Computed values

With RPBE, we obtain for Cu segregated at the fcc Al Σ5 (210)[001] symmetric tilt GB (solute coverage 1.12 atoms/nm²) (remark: the same calculation in r2SCAN missed its lab check) a segregation energy at the most stable site, relative to the most stable site in bulk Al (negative = bound) of -0.47 eV.